molybdenum disilicide (I4/mmm), silver impurity atoms dissolved, rich limits set by the pure elements or spontaneous vacancies, ignoring other compounds | RPBE on r2SCAN geometries (remark: the same calculation in r2SCAN missed its lab check; may not be converged with the cell's size; this route is in doubt) | Q (V_Mo mechanism, equilibrium, Mo-rich, from the most stable site) 11.19 eV | Mo-rich equilibrium activation enthalpy of diffusion via V_Si, with its most stable site as the zero of energy 2.38 eV | Si-rich equilibrium activation enthalpy of diffusion via V_Mo, with its most stable site as the zero of energy 7.86 eV | Q (V_Si mechanism, equilibrium, Si-rich, from the most stable site) 3.19 eV